1. Sr3ScZn4 in P4/mmm: DFT-r2SCAN rigidity modulus 23.2 GPa, elastic modulus (E) 57.4 GPa, negative ratio of transverse to axial strain 0.24, ρ 4.56 g/cm3, bulk modulus 36.5 GPa, Ranganathan–Ostoja-Starzewski anisotropy index 0.35
2. Al8 Rh2 Ti1 in Immm: DFT-r2SCAN rigidity modulus 74.1 GPa, elastic modulus (E) 187 GPa, negative ratio of transverse to axial strain 0.26, ρ 4.63 g/cm3, bulk modulus 128 GPa, Ranganathan–Ostoja-Starzewski anisotropy index 0.93
3. Cu3 Fe4 O24 V6 in P1: r2SCAN+U rigidity modulus 44.9 GPa, elastic modulus (E) 117 GPa, negative ratio of transverse to axial strain 0.31, ρ 3.99 g/cm3, bulk modulus 96.7 GPa, Ranganathan–Ostoja-Starzewski anisotropy index 0.44 [measured: Cu3 Fe4 O24 V6 (lyonsite, Pnma): density = 4.215 g/cm³ (single crystal, calculated from X-ray cell)]
4. Dy11 In6 Si4 in I4/mmm: DFT-r2SCAN rigidity modulus 44.9 GPa, elastic modulus (E) 111 GPa, negative ratio of transverse to axial strain 0.24, ρ 8.13 g/cm3, bulk modulus 71.6 GPa, Ranganathan–Ostoja-Starzewski anisotropy index 0.06